First-principles data

We ran PBEsol on HSE06 geometries on As on C's site next to a vacancy of C in C in Fd-3m (charge +1, spin 1, about D3d symmetry, nucleus: As with 6 C at 2.02 Å, part of the defect, 2.02 Å from the atom with the most spin) and found that its ⁷⁵As NQCC is 59.0 MHz and its net unpaired spin inside the atomic Voronoi polyhedron is 0.025 electrons.